Simulation summary

| Compound | Symmetry | Functional | B_0 [GPa] |
|---|---|---|---|
| hexagonal MgPt | P6_3/mmc | r²SCAN | 131 |
| rhombohedral ordered Mg0.75Zn0.25O | R-3m | r2SCAN+rVV10 | 176 |
| Sc2NiAs | Pmmn | r²SCAN | 88 |
| PdSi9 | P-3m1 | r²SCAN | 102 |